ZnInGaSe4 in No. 82 by PET-OMAD-S (machine-learned potential) -> bulk modulus B 37 GPa